DFT results

monoclinic HfO2, Se_{O}, 4e (0.43, 0.17, 0.66), under optimal growth conditions for forming this defect
functional: r²SCAN with HSE06 band edges
remark: further charges may be stable
defect formation energy with E_F halfway between the VBM and CBM: 3.29 eV

V5S4 in I4/m, #87, sulfur diffusion via vacancies, path: the easiest
functional: r²SCAN on a learned potential's paths
E_m: 2.03 eV

Mg2CaAs2 in P-3m1, #164, Co_{Mg}, in the growth limit that most favours this defect
functional: r²SCAN with HSE06 band edges
defect formation energy with E_F halfway between the VBM and CBM: 0.64 eV

Ga2SiSe in I-42d, Sn on Ga's site
functional: r²SCAN with HSE06 band edges
transition level ε(0/+) measured from the VBM: 1.40 eV
transition level ε(0/+) measured down from the CBM: 0.35 eV
transition level ε(-/0) measured from the VBM: 1.50 eV
transition level ε(-/0) measured down from the CBM: 0.26 eV

P4ON6 in Pnnm, #58, Li_{i}, chemical potentials set by the host's decomposition products
functional: r²SCAN with HSE06 band edges
remark: further charges may be stable
E_form at the VBM (q = +1): -1.49 eV

BiTe2Br4 in P-1, #2, (01-1) surface, outermost layer 2 Br, subsurface TeBr2
functional: r²SCAN+rVV10
surface energy per unit area: 0.1 J/m^2

ZnCaSrP2 in Cmc2_1, #36, Ca_{Zn}, in the growth limit that most favours this defect
functional: r²SCAN with HSE06 band edges
E_form at the VBM (q = 0): 0.88 eV

monoclinic Cu2GeS3 in Cc
functional: r²SCAN with HSE06 band edges
p-type doping limit above the VBM: -0.33 eV
n-type doping limit below the CBM: 0.33 eV